DFT results

formula; space group; case; method; result
Ti₄GaC₂; Cmcm; -; r2SCAN; density of states within about 0.4 eV of the Fermi energy 0.484 states/eV per atom
(010) K₂HSBr surface; P2₁/m; 9.6 Å thick film; HSE06; calculated VBM–CBM gap 4.1 eV
Hf₂Ni₃Cu₄; C2/m; -; r2SCAN; volume per atom 13 Å^3/atom
(010) CsK₂Br₃ surface; Immm; 10.3 Å thick film; HISS; calculated smallest valence-to-conduction band gap at the same k-point 5.869 eV
MgRu2Sn2; P4/mbm; -; r2SCAN; "unit-cell edge length a 7.452 Å; lattice parameter c 3.209 Å"
CsKMgSnS₄; I222; -; MACE-MPA-0 (machine-learned potential); volume per atom 29 Å^3/atom
Hf₄Zr₂GaBi₂; Amm2; -; PBEsol; ΔEf -0.4 eV atom⁻¹
(100) MoSi2-type Au₂Al surface; -; 8.3 Å thick film; HSE06; work function 4.5 eV
LiYI2Br2; P2/m; -; r²SCAN+D3(BJ); volume per atom 33 Å^3/atom
(112̄0) CsLaTe₂ surface; R3m; 11.7 Å thick film; HISS; calculated smallest valence-to-conduction band gap at the same k-point 2.393 eV
Ba₂RuO₂Se₂; C2/m; arsenic at the selenium position (AsSe), 25% As doping; AM05; "total spin magnetic moment of the cell 3 μB; highest spin moment of any atom 1.325 μB"
(0001) Co₂Pt₃Ni surface; P3̄m1; 6.4 Å thick film; PBEsol; magnetic moment per atom 1.0 μ_B/atom